Computed values

crystal, space group, system, functional, remark, extrinsic diffusion activation energy (fixed vacancy concentration) [eV]
hexagonal molybdenum monocarbide, P-6m2, "In diffusion via vacancies, substituting for C, as a complex with a vacant C site", RPBE on r2SCAN geometries, the same calculation in r2SCAN missed its lab check; an upper bound, 1.95
Ni2Al3, P-3m1, "Fe migration by the vacancy mechanism, on Ni's site, paired with a vacancy of Ni", RPBE on r2SCAN geometries, "the same calculation in r2SCAN missed its lab check; the whole cell distorts, so it may depend on the cell's size", 2.33